Al-site Cu at the symmetric tilt grain boundary with (112) boundary plane and [1-10] tilt axis in θ-CuAl2, substituting on the most open Al site, one antisite atom per 0.83 nm²; r²SCAN (remark: not checked against measurements); segregation energy from a substitutional site in bulk CuAl2 (negative if bound) -0.26 eV